DFT results

We ran DFT-HSE06 on Co$_2$O$_3$H$_3$Br (space group C2/m) and found that its calculated band-gap energy is 4.3 eV.